Computed values

DFT-r2SCAN predicts that a (010)-oriented film of CaZrO₃ (about 10 Å thick (on the ordered crystal's own axes)) has a conduction band minimum below the vacuum level of 1.00 eV.
DFT-PBEsol gives the (11-20) surface of InGaPSb (P3m1) (6.3 Å film) a conduction band minimum below the vacuum level of 4.69 eV.